r2SCAN+D3(BJ)+SOC predicts that Ba5SSe4 (space group Immm) (+2.4% strain along the [010] axis, no transverse cell relaxation) has a theoretical smallest direct gap of 2.487 eV. hybrid DFT (HSE06) predicts that WVTi2N2 (space group P4mm) has a theoretical band gap of 0.0 eV.